Computed values

We ran r2SCAN+rVV10 on Ba4GeSeBr2 (P2/m) and found that its reflectance (450 nm) is 18 %, its reflectance (550 nm) is 22 %, its reflectance (633 nm) is 20 % and its reflectance (650 nm) is 20 %.